Simulation summary

PBEsol on HSE06 geometries run on zinc blende GaAs, vacancy on the Ga sublattice, charge -2, spin 1/2, about C3v symmetry, nucleus: As with 4 Ga at 2.45 to 2.48 Å, 4.03 Å from the atom with the most spin, mean of 3 alike (remark: sensitive to the k-mesh; the isotropic part lacks core polarization; in a test radical the isotropic part was over 25% off the all-electron value) finished: isotropic part of the ⁷⁵As hyperfine interaction = 22.2 MHz, ⁷⁵As anisotropic HFCC (A∥ − A_iso)/2 = 15.5 MHz